Crystal; Theory; Remark; Result
ScSe(100) [Fm-3m] on a CaCl2(110) [Pnnm] substrate; r²SCAN+rVV10 with HSE06 band edges; this method failed a lab check: a barrier's change between two metals on one substrate; "electron barrier 1.53 eV; hole barrier 5.52 eV"
KInTe2(110) [I4/mcm] on top of TiS2(0001) [P-3m1]; r²SCAN+rVV10; -; "work of separation 0.318 J/m²; shortest distance across 3.06 Å; interface dipole -2.40 eV"
ZrSiS(001) [P4/nmm] on top of TlInTe2(100) [I4/mcm], fit 2; r²SCAN+rVV10; -; "shortest distance across 3.45 Å; interface dipole 0.168 eV"
Al(110) [Fm-3m] on a Tl2PtCl6(110) [Fm-3m] substrate; r²SCAN+rVV10 with HSE06 band edges; this method failed a lab check: a barrier's change between two metals on one substrate; "electron barrier 0.270 eV; hole barrier 2.29 eV"
LaMg(111) [Pm-3m] on top of Sb2Te(0001) [P-3m1]; r²SCAN+rVV10; -; "work of separation 2.71 J/m²; shortest distance across 2.75 Å; contact potential -1.85 eV"
BaAgP(0001) [P6_3/mmc] on top of BN(111)B [F-43m]; r²SCAN+rVV10; -; shortest distance across 1.91 Å
GaAs(110) [F-43m]/K2SiF6(110) [Fm-3m]; r²SCAN+rVV10 with HSE06 band edges; -; "valence offset (film less substrate) 5.98 eV; conduction offset (film less substrate) -2.91 eV"
Fm-3m LiH(100) on F-43m InSb(100); r²SCAN+rVV10 with HSE06 band edges; -; "valence offset (film less substrate) -1.92 eV; conduction offset (film less substrate) 1.95 eV"